{"formula": "SrPt5Si", "sg": "P4/mmm", "xc": "r²SCAN", "heat of formation [eV atom⁻¹]": -0.57}
{"formula": "HfZrCo₂Al₈Sb₄", "sg": "I4/mmm, No. 139", "case": "nonmagnetic calculation", "xc": "r²SCAN", "ρ_calc [g cm⁻³]": 5.66, "energy of cohesion [eV atom⁻¹]": 3.81, "density of states at the Fermi level [per eV per atom]": 0.691}
{"formula": "Mn₃Ge₂O₁₀", "sg": "Cm, No. 8", "xc": "r²SCAN", "ρ_calc [g cm⁻³]": 4.26, "energy of cohesion [eV atom⁻¹]": 4.94}
{"formula": "Sc₂SiAs (110) surface", "sg": "I4₁/amd, No. 141", "xc": "r²SCAN", "surface formation energy [J m⁻²]": 0.91}
{"formula": "CsY₂Zr₂NbN₆", "sg": "P-3m1, No. 164", "xc": "r2SCAN+rVV10", "modulus of rigidity (G) [GPa]": 95, "elastic modulus [GPa]": 239}
{"formula": "lead bismuth telluride Pb₃BiTe₄", "sg": "Pm-3m, No. 221", "xc": "r²SCAN", "calculated band-gap energy [eV]": 0.00}
{"formula": "barium rhodium silicide BaRhSi", "sg": "P2₁3, No. 198", "xc": "r²SCAN", "magnetization M [μ_B/atom]": 0.00}
{"formula": "Al₃BN₄", "sg": "Pmn2₁, No. 31", "xc": "r²SCAN", "ρ_calc [g cm⁻³]": 3.35, "energy relative to competing phases [meV atom⁻¹]": 172, "energy of cohesion [eV atom⁻¹]": 5.91}